RuTi (Pm-3m), H trapped at a vacancy of Ti, H next to 2 Ru and 2 Ti by r2SCAN (remark: it has a very soft mode at the vacancy, so its vibrations are rough) → lowest of the three local vibrational mode energies of H (host atoms fixed) 35 meV, ħω_2 of H in the frozen host (ω1 ≤ ω2 ≤ ω3) 128 meV, highest vibrational mode energy ħω of H (host atoms fixed) 155 meV
single gas-phase pair of neutral C and V atoms, lowest electronic state found, unrestricted calculation by scalar-relativistic MP2 (remark: unlike r2SCAN's) → number of unpaired electrons (nα − nβ) at r = 0.5 Å 1
pristine surface of amorphous InGaZnO4, C atom (bonded to 3 H and C; 0.9 Å above the adsorbate-free surface's top heavy atom) of intact adsorbed Si(OEt)4, at a coverage of 0.86/nm² by PBEsol ΔSCF on r2SCAN+rVV10 geometries (remark: its lab check passed, but had no case like this; one small patch, and a learned potential made the glass; at best metastable, as a reacted form is lower) → binding energy Eb of the carbon 1s level with respect to the vacuum level of the surface without adsorbates (calibrated to one measured line) 290.63 eV
reaction Al(CH3)3* → Al(CH3)2* + CH3* on Al-terminated θ-CuAl2(001) precovered with 1.6 dmap per nm², 1.83 nm² cell, dmap: 1-dimethylamino-2-propoxide by rev-vdW-DF2 (remark: this method missed its lab check on clean surfaces' barriers; the layer rearranges into a higher form than its reference, and a lower one may exist) → Ea from the adsorbed reactant 0.27 eV, transition-state energy relative to the gas-phase reactant -0.63 eV